Calculated properties

When fluorine on the oxygen site neighboring carbon on the oxygen site in polar orthorhombic HfO<sub>2</sub> (space group Pca2<sub>1</sub>) (charge +2, spin 1/2, on the O site with 3 Hf at a mean 2.10 Å and the O site with 3 Hf at a mean 2.10 Å, about C1 symmetry, nucleus: Hf with 6 O at 2.04 to 2.26 Å and 1 C at 2.47 Å, 2.47 Å from the atom with the most spin) is calculated with DD-PBE0 on HSE06 geometries (remark: the electron may be partly the host's own; the isotropic part lacks core polarization), the isotropic ¹⁷⁷Hf hyperfine coupling a is 102 MHz and the axial ¹⁷⁷Hf hyperfine coupling b (A∥ = a + 2b) is 8.91 MHz.